DFT results

DFT (PBEsol) predicts that ScHfCu2 in P4/mmm (+0.5% uniaxial strain along [100]) (remark: without LO-TO splitting) has a highest-frequency Γ mode without LO–TO splitting of 220 cm⁻¹.
PET-OMat-S (machine-learned potential) predicts that AuCdGa4 in Pmn21 (remark: without LO-TO splitting) has a highest-frequency Γ mode without LO–TO splitting of 172 cm⁻¹.
ADP (force field) gives hcp Cu in P6_3/mmc ((11-20) biaxial strain, ε = +1.2%) (remark: without LO-TO splitting) a highest-frequency Γ mode without LO–TO splitting of 249 cm⁻¹.
PET-OMAD-S+D3(BJ) (machine-learned potential) predicts that ordered Sc0.75Al0.25N in P4/mmm (remark: without LO-TO splitting) has a highest-frequency Γ mode without LO–TO splitting of 776 cm⁻¹.
GFN1-xTB (tight binding) predicts that SnSi5 in P3m1 (remark: without LO-TO splitting) has a highest-frequency Γ mode without LO–TO splitting of 468 cm⁻¹.
DFT (PBEsol) predicts that Fe3Si in Fm-3m (remark: without LO-TO splitting) has a highest-frequency Γ mode without LO–TO splitting of 349 cm⁻¹.
PET-MAD-S 1.6 (machine-learned potential) gives Ti4C3N in Pm-3m (remark: without LO-TO splitting) a highest-frequency Γ mode without LO–TO splitting of 592 cm⁻¹.
GFN1-xTB (tight binding) predicts that PbGeSi4N8 in I-4 (remark: without LO-TO splitting) has a highest-frequency Γ mode without LO–TO splitting of 870 cm⁻¹.